Crystal	Space group	Case	Theory	Remark	Calculated energy band gap [eV]	experiment
ScTi2Ru3	P4/mmm	-	HSE	-	0.00	-
Ni7Al3(010) surface	C2/m	3.6 Å film	HSE	-	0.00	-
NaIBr3	P-1	-	TM	-	1.84	-
Tl2SeCl2Br4(101) surface	I4/m	17.4 Å film	HSE	-	2.60	-
Sn2SiGeN4	Cm	-	r²SCAN	-	0.96	-
rock-salt ZrN(001) surface	-	9.1 Å film	MVS	-	0.00	bulk ZrN (NaCl type, Fm-3m): band gap 0 eV (a metal, no gap)
InAl2P2Sb(010) surface	Imm2	12.4 Å film	GGA-PBEsol	doubtful: the gap is so narrow that the bands may be crossed or inverted	0.13	-
SrMgIn3	F222	-	HSE	-	0.00	-